First-principles data

the AlBr₂I* → AlBr₂* + I* step on Al-terminated D0₂₃-ZrAl₃(110) was studied in rev-vdW-DF2 (remark: the saddle is mainly another motion than the bond's breaking), where its TS Al···I distance (bond cleavage) equals 2.85 Å, its imaginary frequency of the transition state (magnitude, rigid slab) equals 17 cm^-1, its q_Bader(ads) at the TS equals -1.20 e and its zero-point energy correction to the forward activation energy equals 0.00 eV.
the reaction AlI3* → AlI2* + I* on Al-terminated NiAl(100) was studied in rev-vdW-DF2 (remark: it probably has a faster way to split), where its TS Al···I distance (bond cleavage) equals 3.27 Å, its imaginary frequency of the transition state (magnitude, rigid slab) equals 12 cm^-1, its q_Bader(ads) at the TS equals -1.46 e and its zero-point energy correction to the forward activation energy equals 0.00 eV.